Simulation summary

Compound, System, Functional, Remark, Result
CH2OH adsorbed on Si-terminated Mo3Si(110), -, optB88-vdW//rev-vdW-DF2, the same calculation in rev-vdW-DF2 missed its lab check, "formation energy (against CH4(g), H2O(g) and H2(g)) 0.83 eV"
Mo(110) with adsorbed cyclo-C(CH₃)(O)CHCHCHCHCH, -, r2SCAN+rVV10//rev-vdW-DF2, the same calculation in rev-vdW-DF2 missed its lab check, "formation energy (against CH4(g), H2O(g) and H2(g)) 4.94 eV"
Al(N(CH₃)₂) on the Al/Ni-terminated NiAl(110) surface, -, RPBE//rev-vdW-DF2, the same calculation in rev-vdW-DF2 missed its lab check, "formation energy (against Al(s), CH4(g), NH3(g) and H2(g)) 1.42 eV"
PH on Ni/Si-terminated NiSi(111), -, r2SCAN+rVV10//rev-vdW-DF2, the same calculation in rev-vdW-DF2 missed its lab check, formation energy (against PH3(g) and H2(g)) -1.18 eV
NH₂_ad on the ruthenium (0001) facet already bearing Cp ligands at a surface density of 1.9 nm⁻², surface cell area 1.59 nm², rev-vdW-DF2, this method missed its lab check on clean surfaces, formation energy (against NH3(g) and H2(g)) -0.63 eV
atomic H adsorbed on Ir(211) precovered with 3.7 N per nm², 1.09 nm² cell, optB88-vdW//rev-vdW-DF2, the same calculation in rev-vdW-DF2 missed its lab check on clean surfaces, formation energy (against H2(g)) -0.33 eV; change in adsorption energy from the clean surface (positive if weaker) 0.38 eV
+2 charged peroxide defect (self-trapped holes) in amorphous indium gallium zinc oxide (In:Ga:Zn = 2:1:3), "on atoms within a few Å of an O site at the top of the valence band, originally bonded to Ga at 1.98 Å, Zn at 2.02 Å, In at 2.22 Å, In at 2.30 Å, Fermi level at the conduction band minimum, against the perfect film", HSE06, "a learned potential made the glass; not checked against measurements, and a related check on crystals missed; one site in one model", formation energy (charge +2) 3.47 eV
cyclo[C(CH3)CHC(CH3)OSiO] adsorbed on Rh(111), -, RPBE//rev-vdW-DF2, the same calculation in rev-vdW-DF2 missed its lab check, "formation energy (against CH4(g), H2O(g), SiH4(g) and H2(g)) 4.33 eV"